Computed values

Within diffusion Monte Carlo on cohesion (with LDA's fixed nodes), Cs5CI4 (P-1) is found to have a diffusion Monte Carlo cohesive energy of 3.10 eV atom⁻¹.
Within diffusion Monte Carlo on cohesion (with LDA's fixed nodes), BaSiF6 (barium hexafluorosilicate) (R-3m, no. 166) is found to have a diffusion Monte Carlo cohesive energy of 5.41 eV atom⁻¹.